Computed values

Calculations on tetragonal TiSnSr₂O₆ (space group P4/mmm) with GGA-PBEsol yield a formation energy of -2.79 eV per atom. Calculations on orthorhombic ordered TlGaSe₀.₅Te₁.₅ (space group Cmmm) with PET-OMat-S (machine-learned potential) yield a formation energy of -0.42 eV per atom. With DFT-LDA, we obtain for hexagonal SnAl₃IrMn₃ (space group P6̄m2) (remark: doubtful: it includes the strain energy of another functional's geometry) a formation energy of -0.01 eV per atom. With GGA-PBE, we obtain for Mo3CrS4Se4 (space group P3m1) (remark: doubtful: it includes the strain energy of another functional's geometry) a formation energy of -0.71 eV per atom. Calculations on tetragonal GaFeLa₂O₆ (space group P4/mmm) with GGA-PBE (remark: doubtful: it includes the strain energy of another functional's geometry) yield a formation energy of -2.47 eV per atom. Calculations on rhombohedral ordered Cd₀.₄Hg₀.₆S₀.₆Se₀.₄ (space group R3m) with MACE-MPA-0 (machine-learned potential) yield a formation energy of -0.36 eV per atom. With GGA-PBEsol, we obtain for orthorhombic Cu₂InNaO₄ (space group Amm2) a formation energy of -0.91 eV per atom. With GGA-PBE, we obtain for tetragonal RuHfSr₂O₆ (space group I4/m) (remark: doubtful: it includes the strain energy of another functional's geometry) a formation energy of -2.61 eV per atom. With PBE+D3(BJ), we obtain for monoclinic SnSSe (space group C2/m) a formation energy of -0.44 eV per atom. Calculations on orthorhombic NbBiBa₂O₆ (space group Pmm2) with revPBE (remark: doubtful: it includes the strain energy of another functional's geometry) yield a formation energy of -2.22 eV per atom. With r2SCAN meta-GGA, we obtain for rhombohedral CSi₅N₈ (space group R3̄m) (remark: doubtful: it includes the strain energy of another functional's geometry) a formation energy of -0.50 eV per atom. With MACE-MPA-0 (machine-learned potential), we obtain for rhombohedral WHf₄Si₅ (space group R3̄m) a formation energy of -0.36 eV per atom. Calculations on monoclinic GeHfO₄ (space group P2₁/m) with LAK (remark: doubtful: it includes the strain energy of another functional's geometry) yield a formation energy of -2.76 eV per atom. With GGA-PBE, we obtain for tetragonal Pt₅Mn₂ScB₂ (space group P4/mbm) a formation energy of -0.34 eV per atom. Calculations on Cd6ZnS7 (space group Cm) with PET-OMAD-S (machine-learned potential) yield a formation energy of -0.65 eV per atom. With GGA-PBE, we obtain for trigonal MnCrP₂ (space group P3̄m1) a formation energy of -0.51 eV per atom.